Simulation summary

formula  space group  system  theory  remark  result
MoC  P-6m2  Zr on Mo's site, rich limits set by the pure elements or spontaneous vacancies, ignoring other compounds  r²SCAN  not checked against measurements  solution energy of Zr under Mo-rich conditions, relative to bulk Zr 0.76 eV; solution energy of Zr under C-rich conditions, relative to bulk Zr 0.33 eV
bare zinc-blende ZnS(110)  -  surface Zn atom (bonded to 2 S, and to O of the adsorbate; 0.4 Å below the adsorbate-free surface's top heavy atom; one of 2 alike) beside reacted O3 (split into 3 × O (on S and Zn)), coverage 0.82 per nm²  r2SCAN on r2SCAN+rVV10 geometries  other products may be lower  ground-state QTAIM charge of Zn 1.08 e; Q_Bader of Zn (final state, incl. core-hole charge) 1.59 e; initial-state ΔBE(Zn 2p3/2) range across like atoms (max − min) 0.19 eV
ZnInGaO4 (indium gallium zinc oxide)  #160  W_In, ordered model, charge +2, 1 unpaired electron, no free-carrier scattering, 1e20 defects/cm³, averaged over directions  PBEsol (partly with r2SCAN force constants) + T-matrix and Boltzmann transport  the same calculation in r2SCAN missed its lab check on dopants that give free carriers; the defect's scattering is probably a little low; leaves out scattering by the defect's spin or reorientation; the change in the bonds probably reaches beyond the atoms calculated; the real, disordered material conducts heat much less well; sensitive to a small gap between the defect's levels  LTC at 300 K with the defect modelled solely by changes in interatomic force constants 17.1 W/mK
a-In–Ga–Zn–O with cation ratio In:Ga:Zn = 2:1:3  -  In atom (bonded to 6 O at 2.13 to 2.36 Å), defect-free, quenched sample 3  r2SCAN with semicore states  such values missed their lab check, which had only other elements; a learned potential made the glass; the sign means little, as η is near 1  ¹¹⁵In NMR quadrupolar coupling parameter C_Q -123 MHz
P diffusion along the Σ5 (210)[001] symmetric tilt grain boundary in bcc Mo  -  -  PBEsol  the same calculation in r2SCAN missed its lab check; may depend on the cell's width  segregation energy, E_seg, with respect to the most stable bulk site in Mo (negative for attraction) -2.29 eV
β-Ga2O3  C2/m  Be on Ga's site next to Zr on Ga's site, charge +1, spin 1/2, on the Ga site with 4 O at a mean 1.84 Å and the Ga site with 6 O at a mean 2.00 Å, about C1 symmetry, nucleus: Ga with 4 O at 1.83 to 1.88 Å, 3.35 Å from the atom with the most spin  HSE06  -  ⁶⁹Ga quadrupole coupling constant 21.8 MHz; EFG asymmetry parameter η 0.21; spin density integrated over the atom's Voronoi cell 0.000 electrons
single Fe adatom at an A step (with a square microfacet) of Ir(111)  -  -  r2SCAN+rVV10  -  first-neighbour Ir distance at the step foot 2.46 Å; Bader partial charge at the base of the step 0.75 e; magnitude of the Hirshfeld spin moment at the step's foot 3.51 Bohr magnetons
rutile germanium dioxide  #136  Ni_Ge, charge -1, spin 1/2, about D2h symmetry, nucleus: Ni with 6 O at 1.88 to 2.00 Å, part of the defect and with the most spin  DD-PBE0 on HSE06 geometries  -  spin density integrated over the atom's Voronoi cell 0.900 electrons